r²SCAN+rVV10 run on clean (0001) surface of ruthenium, tricarbonyl(trimethylenemethane)ruthenium adsorbed on a full inhibitor layer of iodoethane (bound by EtI → C2H4* + I* + ½ H2; 2.5 per nm²), less one molecule per cell,, 1.57 nm² cell (remark: the inhibitors move aside, over an unknown barrier) finished: shortest adsorbate–surface C–Ru distance (C of the adsorbate, Ru of the surface) = 2.18 Å, z(Ru, precursor) − z(top heavy atom, undisturbed layer) = 0.1 Å, net Bader charge of the adsorbed molecule = -1.33 e